formula & system & theory & remark & result \\
\hline
the reaction Al(CH3CH(CH2)CH3)(N(CH3)2)* → Al(CH3CH(CH2)CH3)* + N(CH3)2* on Al/Sc-terminated Al3Sc(111) & - & RPBE//rev-vdW-DF2 & this method puts whole depositions too far uphill & ΔE$_{rxn}$ (species adsorbed separately) 0.32 eV \\
reaction Ti(CH3CH(CH3)O)2(NH)* → Ti(CH3CH(CH3)OH)(CH3CH(CH3)O)N* on N/Ti-terminated TiN(100) & - & r2SCAN+rVV10//rev-vdW-DF2 & this method puts whole depositions too far uphill & ΔE$_{rxn}$ (species adsorbed separately) 1.72 eV \\
the reaction Si3H8* → SiH3SiH2* + SiH3* on Si-terminated C49-TiSi2(021) (axes a < c < b) & - & RPBE//rev-vdW-DF2 & not checked against measurements; an adsorbate has partly split & ΔE$_{rxn}$ (species adsorbed separately) -1.04 eV \\
bare Cu(111) & reaction Hf(NMe2)4 → C8H23HfN4* + H* (by C-H scission; Hf(NMe2)4 = tetrakis(dimethylamido)hafnium) at a full inhibitor layer of methanesulfonic acid (bound by MeSO3H → CH3SO3* + ½ H2; 5.4 per nm²), 1.48 nm² cell & r2SCAN+rVV10 & not checked against measurements; includes a rearrangement of the surface; the inhibitors move aside, over an unknown barrier; the reference layer relaxed to a lower form & ΔE$_{rxn}$ (separated reactants → adsorbed products) -1.33 eV \\
amorphous Al$_2$O$_3$ with a surface F coverage of 7.2 nm⁻² & etch step *AlF + HF(g) → *AlF-F + H (on 1 O) (HF splitting its H-F bond), at a site with one Al that starts bonded to F at 1.78, O at 1.80, O at 1.88, O at 1.88 and O at 1.88 Å, 1.11 nm² cell & r2SCAN+rVV10 & not checked against measurements; a surface atom is also pulled from its site; one patch of a glass that a learned potential made; one site of one small amorphous model; the surface is metastable, as it has a lower form & product energy relative to the separated reactants -1.40 eV \\
amorphous HfO2 with 6.7 OH per nm² & reaction O-H* + Hf(MeCp)2Me(OMe) → O-Hf(MeCp)2(OMe)* + CH4 (Hf(MeCp)2Me(OMe) = methoxo(methyl)bis(methylcyclopentadienyl)hafnium) at a full inhibitor layer of bis(dimethylamino)dimethylsilane (bound by SiMe2(NMe2)2 + H* → SiC4H12N* + C2H7N; 1.7 per nm²), 1.19 nm² cell & ωB97M-V//r2SCAN+rVV10 & not checked against measurements; a surface atom is drawn up, over an unknown barrier; one patch of a glass that a learned potential made & ΔE$_{rxn}$ (separated reactants → adsorbed products) -1.05 eV \\
surface reaction CH$_2$CH(CH$_2$)O(ads) + O(ads) → CH$_2$CH(CH)O(ads) + OH(ads) on Mo(111) & - & rev-vdW-DF2 & not checked against measurements & ΔE$_{rxn}$ (species adsorbed separately) 0.44 eV \\
Si(001)-(2×1), otherwise clean, 1 subsurface Ge atom under the site & reaction PH2* → PH* + H* (decomposition of an adsorbed fragment; the group's H moves to a surface Si atom that is two bonds from its site, and its P atom bonds to a surface Si atom that is bonded to its site) at the two atoms of one dimer (Si-PH2 and Si-H), A = 2.36 nm² per surface cell & RPBE//r2SCAN+rVV10 & not checked against measurements; a bare dimer is flat rather than buckled in some state & reaction energy (negative = exothermic) 0.22 eV; reaction energy to the product, at the best site found -0.56 eV \\
the reaction Ni(dmap)* → Ni(CH3N(CH3)CH2C(CH3)O)* + H* on Si-terminated NiSi2(111) & dmap: 1-dimethylamino-2-propoxide & rev-vdW-DF2 & this method puts whole depositions too far uphill & ΔE$_{rxn}$ (species adsorbed separately) 0.64 eV \\
the reaction CHCHCHCC* + O* → CCHCHCC* + OH* on Ru(10-11) & - & optB88-vdW//rev-vdW-DF2 & not checked against measurements & ΔE$_{rxn}$ (species adsorbed separately) 0.33 eV \\
reaction MoO$_2$Br$_2$* + Si* → MoO$_2$Br* + SiBr* on Si-terminated Mo$_3$Si(110) & - & r2SCAN+rVV10//rev-vdW-DF2 & this method puts whole depositions too far uphill & ΔE$_{rxn}$ (species adsorbed separately) 0.29 eV \\
the reaction SiHF2* → SiF2* + H* on Ir(111) & - & rev-vdW-DF2 & not checked against measurements & ΔE$_{rxn}$ (species adsorbed separately) -1.02 eV \\
cyclo[CH(SiCl$_2$)CHCHCHCH]* → cyclo[CH(SiCl)CHCHCHCH]* + Cl* on Si-terminated IrSi(011) (b < a < c) & - & rev-vdW-DF2 & not checked against measurements & ΔE$_{rxn}$ (species adsorbed separately) -0.04 eV \\
Ti(C$_2$H$_5$)(CH$_3$)Cl$_2$* dissociation to Ti(CH$_3$)Cl$_2$* + C$_2$H$_5$* on Al$_3$Ti(110)-Al & - & RPBE//rev-vdW-DF2 & this method puts whole depositions too far uphill & ΔE$_{rxn}$ (species adsorbed separately) -0.03 eV \\
H-covered Si(001)-2×1, strained by −1.5% in its plane & reaction H* + H* → H2(g) (recombinative desorption) with one atom from each of two neighbouring top atoms that aren't dimerised (SiH-H and SiH-H), 2.29 nm² cell & r2SCAN+rVV10 & not checked against measurements & reaction energy ΔE$_r$ to the isolated products 0.17 eV; surface reaction energy excluding product desorption 0.14 eV; E$_{des}$ of the gaseous product 0.03 eV \\
the reaction CH2OH* → HCHO* + H* on Al-terminated θ-CuAl2(001) & - & rev-vdW-DF2 & not checked against measurements & ΔE$_{rxn}$ (species adsorbed separately) -1.07 eV \\
CH$_2$OH* dissociation to CH$_2$* + OH* on CoSi$_2$(111)-Si & - & r2SCAN+rVV10//rev-vdW-DF2 & not checked against measurements & ΔE$_{rxn}$ (species adsorbed separately) -1.23 eV \\
clean W(110) surface & reaction MoCl5 → MoCl4* + Cl* at a full inhibitor layer of aniline (bound by aniline → C6H6N* + ½ H2; 2.0 per nm²), A = 1.48 nm² per cell & rev-vdW-DF2//r2SCAN+rVV10 & not checked against measurements; other bonds change too & ΔE$_{rxn}$ (separated reactants → adsorbed products) -4.71 eV \\
CH$_3$CH(CH$_2$)CH$_3$* → CH$_3$CH(CH)CH$_3$* + H* on Al/Ni-terminated NiAl(110) & - & r2SCAN+rVV10//rev-vdW-DF2 & not checked against measurements & ΔE$_{rxn}$ (species adsorbed separately) 0.16 eV \\
surface reaction AlH(CH$_3$)$_2$Br* + TiBr$_3$* → Al(CH$_3$)$_2$Br* + TiHBr$_3$* on the Al-terminated γ-TiAl(110) surface & - & rev-vdW-DF2 & this method puts whole depositions too far uphill; a bond is so stretched that an adsorbate may be little more than its pieces & ΔE$_{rxn}$ (species adsorbed separately) -0.43 eV \\
TaN(10$\bar{1}$1) surface reaction Ta(NH$_2$)F* → Ta(NH)F* + H* (ε phase, N-terminated slab) & - & RPBE//rev-vdW-DF2 & this method puts whole depositions too far uphill & ΔE$_{rxn}$ (species adsorbed separately) -0.91 eV \\
the reaction SiCl2N(CH3)2* → N(CH3)2* + SiCl2* on Si-terminated TaSi2(10-12) & - & r2SCAN+rVV10//rev-vdW-DF2 & not checked against measurements & ΔE$_{rxn}$ (species adsorbed separately) 0.33 eV \\
amorphous SiO2 with 4.1 OH per nm² & reaction MeSH → SMe* + H* (by S-H scission, opening one of the surface's Si-O bonds; MeSH = methanethiol), 1.45 nm² cell & r2SCAN+rVV10 & not checked against measurements; one patch of a glass that a learned potential made; the slab has a lower form & ΔE$_{rxn}$ (separated reactants → adsorbed products) 0.08 eV \\
hydroxylated rutile-SnO$_2$(110) carrying 4.7 terminal OH nm⁻² and 4.7 bridging OH nm⁻² & reaction O-H* + In(NMe2)3 → O-In(NMe2)2* + HNMe2 (first ligand exchange), A = 1.29 nm² per surface cell & rev-vdW-DF2//r2SCAN+rVV10 & not checked against measurements; sensitive to the slab's thickness & reaction energy after desorption of the gaseous product, relative to the separated reactants -1.15 eV; energy of the adsorbed products relative to the separated reactants, before desorption -2.36 eV; E$_{des}$ of the gaseous product 1.21 eV \\
MoBr* + H* → Mo* + HBr* on an Si-terminated Mo$_5$Si$_3$(110) slab & - & RPBE//rev-vdW-DF2 & this method puts whole depositions too far uphill & ΔE$_{rxn}$ (species adsorbed separately) 2.26 eV \\
clean Si(001)-(2×1) surface with Ge as the topmost atomic layer & reaction Sn (second layer) + Ge (top layer) → Sn (top layer) + Ge (second layer) (direct exchange between the top two layers; the two bonded atoms swap places directly, with no adatom or vacancy to help), A = 2.36 nm² per surface cell & RPBE//r2SCAN+rVV10 & not checked against measurements; a bare dimer is flat rather than buckled in some state & reaction energy (negative = exothermic) -0.26 eV; reaction energy to the product, at the best site found -0.38 eV \\
otherwise clean Si(001)-2×1 in which one Ga atom replaces the first atom's dimer partner & reaction Cl* + H* → HCl(g) (recombinative desorption) at neighbouring atoms of two dimers in one row (Si-Cl and Si-H), A = 2.36 nm² per surface cell & r2SCAN+rVV10 & not checked against measurements & reaction energy ΔE$_r$ to the isolated products 2.88 eV; surface reaction energy excluding product desorption 2.47 eV; E$_{des}$ of the gaseous product 0.42 eV \\
the reaction CCN* → C2* + N* on Al-terminated RuAl(100) & - & r2SCAN+rVV10//rev-vdW-DF2 & not checked against measurements & ΔE$_{rxn}$ (species adsorbed separately) 0.42 eV \\
reaction Rh(cod)(Cp)* → Rh(cyclo[CCHCHCHCH])(cod)* + H* on Rh(211) & cod: 1,5-cyclooctadiene & optB88-vdW//rev-vdW-DF2 & this method puts whole depositions too far uphill & ΔE$_{rxn}$ (species adsorbed separately) -1.06 eV \\
OSG (SiCOH) with a Si-CH$_2$-Si to Si-O-Si ratio of 1:3 (Si$_{32}$C$_{16}$O$_{48}$H$_{32}$ cell) & reaction Si-C + H2 → Si-H + H-C of one molecule with one Si-C bond, mean from a sample of 3 typical bonds & r2SCAN+rVV10 & this method missed its lab check on reaction energies; the glass is a bond-switching model & ΔE$_{rxn}$ (vs. free molecule + empty glass, negative = favourable) 0.54 eV \\
a-Nb$_2$O$_5$ & reaction Nb-O + H2O → Nb-OH + H-O of one molecule with one Nb-O bond, single reaction site picked for a low TS: breaking bond 1.88 Å, first shell of attacked Nb 5 O, first shell of leaving O 2 Nb, angle at leaving atom 99° & rev-vdW-DF2 on r2SCAN+rVV10 geometries & the same calculation in r2SCAN+rVV10 missed its lab check on reaction energies; a learned potential made the glass; other bonds change too; the search is unsure in glasses with a metal; the molecule splits at another bond first; the attacked bond doesn't fully break & ΔE$_{rxn}$ (vs. free molecule + empty glass, negative = favourable) -1.11 eV \\
chlorine loss from adsorbed SiClF$_3$ (SiClF$_3$* → SiF$_3$* + Cl*) on the Mo/Si-terminated (110) slab of tetragonal MoSi$_2$ & - & r2SCAN+rVV10//rev-vdW-DF2 & not checked against measurements & ΔE$_{rxn}$ (species adsorbed separately) -1.11 eV \\